Computed values

With DFT-PBEsol, we obtain for a neutral S vacancy (site 1 of 5) in Pb3Cd3S5Se (P1) (24-atom cell, from the pure elements) a defect formation energy of 2.43 eV.
Calculations on Ru2PtGa3 (010) (Cmmm) (slab thickness = 12.7 Å) with WC (remark: doubtful: it includes the strain energy of another functional's geometry) yield a surface energy of 1.83 J/m².
With DFT-PBEsol, we obtain for YNiGeSi (001) (Cmcm) (slab thickness = 4.0 Å) a density of states within about 0.2 eV of the Fermi level of 0.959 states/eV per atom.
With HSE12s, we obtain for Ti3Ge (100) (Cmcm) (slab thickness = 9.0 Å) (remark: doubtful: it includes the strain energy of another functional's geometry) a surface energy of 2.54 J/m².
With MACE-MPA-0 (machine-learned potential), we obtain for Rb4KI5 (I4/mmm) an energy of formation of -1.63 eV per atom.
Calculations on the (11-20) surface of Ba2PtAl2 (R-3m) (6.4 Å film) with DFT-HSE06 (remark: doubtful: it includes the strain energy of another functional's geometry) yield a surface energy of 0.64 J/m².
With r2SCAN+D3(BJ), we obtain for CdCl2-type CdBr2 a lattice constant a of 3.992 Å, a lattice constant c of 18.87 Å, a density of 5.208 g/cm³, a mean distance to the nearest neighbour of 2.787 Å and a mean spacing of the layers of 6.289 Å. As measured, CdBr2 (R-3m) has a = 3.95 Å and a density of 5.19 g/cm³ (298 K).
Calculations on a sheet of HfZr2TiTe8 (P2/m) (2 layers) with rVV10 yield a cleavage energy of 0.47 J/m².
With DFT-r2SCAN, we obtain for CoPt2 (110) (I41/amd) (slab thickness = 6.7 Å) a net moment of 0.98 μB per atom.
Calculations on CaSnTeO6 (11-20) (P312) (slab thickness = 10.6 Å) with DFT-HSE06 yield a calculated smallest direct gap of 3.284 eV.
With HSE06+D3(BJ), we obtain for a neutral Si-on-Ge antisite (site 2 of 2) in Ge3SiC4 (P-6m2) (32-atom cell) a calculated widest gap near the Fermi level of 2.274 eV and a calculated gap between filled and empty levels of 2.274 eV.
Calculations on the Bi_Se defect in BeZnSeTe (R3m) (substitution level 1/7) with DFT (LDA) (remark: doubtful: the moment doesn't fit the electron count, so bands are partly filled on this k-mesh) yield a net spin moment of the cell of 0.814 μB and a largest spin moment on one atom of 0.137 μB.
Calculations on CrNbCN (11-20) (R3m) (slab thickness = 4.6 Å) with DFT-r2SCAN (remark: doubtful) yield a work function of 4.17 eV.
Calculations on Na8SbSe7 (P-6m2) (pair in the close arrangement) with DFT-r2SCAN yield a net spin moment of the cell of 2 μB and a largest spin moment on one atom of 0.358 μB.
With DFT-r2SCAN, we obtain for Pd substituting for Rh in RhSn2 (I4/mcm) (1 in 8) a density of states within about 0.4 eV of the Fermi level of 0.350 states/eV per atom.
With DFT-HSE06, we obtain for Zn8SSe7 (R3m) a calculated widest gap near the Fermi level of 2.354 eV and a calculated gap between filled and empty levels of 2.354 eV.